DFT results

At the ωB97M-V//ωB97X-D3(BJ) level, the gas-phase dissociative ionization e⁻ + SiH2(NSi2H6) → SiH(NSi2H6)⁺ + H + 2 e⁻ (remark: not checked against measurements) shows a 0 K thermochemical limit for the reaction of 10.36 eV.
At the r2SCAN-D4//ωB97X-D3(BJ) level, the gas-phase dissociative electron attachment e⁻ + AlCl2(OPh) → AlCl2⁻ + OPh (remark: not checked against measurements) shows a 0 K thermochemical limit for the reaction of 1.75 eV.
According to PBE0-D3(BJ)//ωB97X-D3(BJ), dissociative ionization of gaseous Ir(CO)(N2) by electron impact to give Ir(N2) + CO⁺ + 2 e⁻ (remark: not checked against measurements) has a 0 K thermochemical limit for the reaction of 16.97 eV.
At the ωB97M-V//ωB97X-D3(BJ) level, the gas-phase dissociative ionization e⁻ + RhCp(C2H4)(CO) → RhCp(CO) + C2H4⁺ + 2 e⁻ (remark: not checked against measurements; a ground state's spin is unsure) shows a 0 K thermochemical limit for the reaction of 12.12 eV.
According to r2SCAN-D4//ωB97X-D3(BJ), the ionizing electron–Fe(O2CH) collision yielding neutral Fe, a rearranged O2CH cation and 2 free electrons in the gas phase (remark: not checked against measurements; a ground state's spin is unsure) has a 0 K thermochemical limit for the reaction of 11.62 eV.
According to ωB97M-V//ωB97X-D3(BJ), the gas-phase DEA channel CoF2(OH) + e⁻ → CoF2⁻ + OH (remark: not checked against measurements) has a 0 K thermochemical limit for the reaction of 0.06 eV.
According to r2SCAN-D4//ωB97X-D3(BJ), dissociative electron ionisation of an isolated FeO(OH) molecule into FeO⁺, neutral OH and 2 outgoing electrons (remark: not checked against measurements; a ground state's spin is unsure) has a 0 K thermochemical limit for the reaction of 12.49 eV.
At the ωB97M-V//ωB97X-D3(BJ) level, dissociative electron ionisation of isolated SnCl3(O2CH) (products: SnCl3, rearranged O2CH⁺, 2 e⁻) (remark: not checked against measurements) shows a 0 K thermochemical limit for the reaction of 11.10 eV.